crystal; symmetry; system; functional; remark; result; measured
anatase-type SnO₂; -; -; GW (G₀W₀@PBEsol); -; theoretical energy gap 3.15 eV; SnO2 (tetragonal): band gap = 3.6 eV (bulk value)
Sb2S3; R-3m; -; PBE+D3(BJ); -; "elastic stiffness c33 41.43 GPa; elastic stiffness c44 24.22 GPa; VRH Poisson's ratio 0.229"; -
Sn4SeTe3; P4/mmm; -4.5% biaxial strain in the (001) plane, other dimensions held; PBEsol; -; theoretical energy gap 0.00 eV; -
Al₄TaW; Imma, #74; -; PBE; -; "ρ 8.314 g/cc; avg. NN distance rNN 2.706 Å; lattice parameter a 3.964 Å; cell parameter along the b axis 3.974 Å; unit-cell parameter c 23.98 Å; mean bond length between the W site and its 12 nearest neighbours 2.785 Å"; -
TiMoTe4; P-6m2; -; HSE03; -; theoretical energy gap 0.00 eV; -
MgCa₂H₄Sb₂O₁₀; P1̄, #2; -; HSE06@PBE; -; theoretical direct gap Eg,dir 4.608 eV; -
MnCs₃F₆; P1̄, #2; -; PBE+U; -; "lattice parameter a 6.586 Å; cell parameter along the b axis 6.623 Å; unit-cell parameter c 6.841 Å"; -
ordered GaSe₀.₅S₀.₅; R3m, #160; -; PBE+D3(BJ); -; "lattice parameter a 3.682 Å; unit-cell parameter c 23.43 Å; ρ 4.536 g/cc; avg. NN distance rNN 2.409 Å; minimum first-shell coordination distance d_min of S 2.371 Å; longest S–X distance (X = first-shell neighbor) 2.371 Å"; -
Al₄C₂Ge; R3m, #160; -; PET-MAD-S 1.6 (machine-learned potential); -; ΔHf 0.08 eV atom⁻¹; -
Sn₃HfO₈; I4̄2m, #121; at 7.5 GPa; PBEsol; -; electron effective mass m* 0.24 m_e; -
Nb₂InScO₈; P2, #3; +4.5% shear strain between [001] and [010]; PBE; -; electron effective mass m* 1.86 m_e; -
NaHMn₂O₅; Cm, #8; -; PBE; not the ground state; ΔHf -1.48 eV atom⁻¹; -